Simulation summary

Compound & Theory & Remark & Valence offset (film less substrate) [eV] & Conduction offset (film less substrate) [eV] \\
\hline
monoclinic MgWO$_4$(110)/pyrochlore Gd$_2$Ti$_2$O$_7$(110) & r2SCAN+rVV10 with HSE06 band edges & 4f levels left out & -0.22 & 0.10 \\